Simulation summary

At the GGA-PBEsol level, Fe2Rh3Au3Al4 in I4/mmm (remark: doubtful: the cell and its end members may not have kept one structure) shows an energy of mixing from FeRh3Al2 and FeAu3Al2 in the P4/mmm structure of 30.45 meV/atom.